Calculated properties

formula	symmetry	functional	n (r²SCAN)	Δn (r2SCAN)
CdInGeSb3	#4	r2SCAN, on the structure from r2SCANh, of the electrons alone, at long wavelengths	3.695	0.097
Nd3AlSe6	#36	r2SCAN, on the structure from HSEsol, of the electrons alone, at long wavelengths	2.594	0.074
ZnMo3Te2Se2	#1	r2SCAN, on the structure from r2SCANh, of the electrons alone, at long wavelengths	3.903	0.162
Cd2Sn2GeTe3Se2	#160	r2SCAN, on the structure from r2SCANh, of the electrons alone, at long wavelengths	4.060	0.922